Computed values

compound & symmetry & system & functional & remark & result & experimental value \\
\hline
Ca2CuO3 & Immm & +2% biaxial strain in the (100) plane & r2SCAN meta-GGA & - & lowest Γ-point phonon frequency excluding acoustic modes (imaginary reported as negative) 157.8 cm-1 & - \\
wurtzite SiGe & P63mc & - & HSE06 hybrid DFT & - & theoretical band gap E$_{g}$ 1.0 eV & Si0.5Ge0.5 (alloy, amorphous): optical gap 1.45 eV (film, hydrogenated a-Si,Ge:H, about 50 at.% Ge, glow discharge, Tauc plot) \\
CaAuGaAl2 & I4mm & - & r2SCAN meta-GGA & - & resistivity ρ at 300 K 11 μΩ-cm & - \\
O$_{9}$Sr$_{3}$Ti$_{2}$Zr & P-3m1 & - & r2SCAN meta-GGA & - & lattice constant a 5.631 Å; c-axis lattice parameter 6.919 Å; volumetric mass density 5.191 g/cc; average distance from each atom to its closest neighbor 2.123 Å; shortest Ti nearest-neighbour distance 1.940 Å; longest Ti–neighbour distance in the first coordination sphere 1.973 Å & - \\
PPdZn & F-43m & - & WC & - & mean density of states in a window of roughly ±0.2 eV centred on E$_{F}$ 0.435 states/eV per atom; Fermi velocity averaged over the Fermi surface 7.118 10⁵ m/s & - \\
LiAgIn2Se3Te & P1 & - & PET-MAD-S 1.6 (machine-learned potential) & - & modulus of rigidity (Hill average) 13.85 GPa; VRH-averaged elastic modulus E 36.95 GPa; Poisson's ratio (Voigt–Reuss–Hill average) 0.334; polycrystalline longitudinal sound velocity 3.284 km/s; v$_{t}$ (polycrystal) 1.640 km/s; Debye temperature Θ$_{D}$ from the average sound velocity 179.2 K & - \\
lithium hexafluorostannate & P-31m & - & RS-DDH & - & theoretical band gap E$_{g}$ 10.5 eV & - \\
HgSe$_{2}$Te$_{3}$Zn$_{4}$ & R3m & - & HISS & - & atomic volume 27 Å³/atom & - \\
HfNiSi$_{3}$Zr & Amm2 & - & r2SCAN meta-GGA & - & atomic volume 16 Å³/atom & - \\
BiSc$_{2}$Se & R-3m & - & HSE06 hybrid DFT & - & bulk modulus B 75 GPa & - \\
MgSbSe2I & C2/m & +1.6% uniaxial strain along [100] & r2SCAN meta-GGA & - & atomic volume 29 Å³/atom & - \\
GaGeO3 & P-31m & -3.6% uniaxial strain along [11-20], other dimensions held & DFT (PBEsol) & - & lowest Γ-point phonon frequency excluding acoustic modes (imaginary reported as negative) 139.4 cm-1; mean high-frequency relative permittivity 4.014; static refractive index n(0) averaged over directions 2.003 & - \\
Ni$_{4}$PdZn$_{5}$ & P4/mmm & - & DFT (PBEsol) & - & formation energy -0.3 eV atom⁻¹ & - \\
Ca$_{3}$GeO & Imma & under biaxial strain of +0.75% in the (001) plane & HSE06 hybrid DFT & without LO-TO splitting & top zone-centre optical mode 378 cm-1 & - \\
In$_{3}$P$_{2}$Sb & P-4m2 & - & PET-MAD-S 1.6+D3(BJ) (machine-learned potential) & - & modulus of rigidity (Hill average) 26.35 GPa; VRH-averaged elastic modulus E 68.76 GPa; elastic stiffness coefficient c$_{11}$ 99.80 GPa; elastic stiffness coefficient c$_{12}$ 29.74 GPa; elastic stiffness coefficient c$_{13}$ 47.20 GPa; elastic stiffness coefficient c$_{33}$ 81.05 GPa & - \\
tin(II) chloride & C2/m & - & evGW@r2SCAN & - & theoretical direct band gap 4.075 eV & SnCl2 (Pnma): band gap 3.9 eV \\
Pd$_{4}$V$_{3}$ & P6/mmm & - & vdW-DF-cx & - & atomic volume 14 Å³/atom & - \\
Al3BNP3 & Cm & at 4 GPa & MACE-MPA-0 (machine-learned potential) & - & atomic volume 15 Å³/atom & - \\
BeCdS$_{4}$Zn$_{2}$ & P3m1 & +6.75% [1-100]/[0001] shear strain & DFT (PBEsol) & - & static relative permittivity 9 & - \\
SiC & P3m1 & -1.5% biaxial strain in the (11-20) plane & QSGW & - & theoretical band gap E$_{g}$ 2.8 eV & unstrained SiC (α (hexagonal), P63mc): band gap 3.0 eV \\
Be$_{2}$CdS$_{2}$Se & Imm2 & under uniaxial strain of -0.8% in the [100] direction & WC & - & theoretical band gap E$_{g}$ 1.6 eV & - \\
AlClSe & P-1 & - & r2SCAN+D3(BJ) & - & atomic volume 26 Å³/atom & - \\
BIn$_{4}$N$_{4}$Sb & R3m & at a pressure of 3 GPa & HSE06 hybrid DFT & - & atomic volume 16 Å³/atom & - \\
HP3-silicon(IV) sulfide & - & under biaxial strain of +1.6% in the (001) plane & evGW0@r2SCAN & - & theoretical direct band gap 5.027 eV & - \\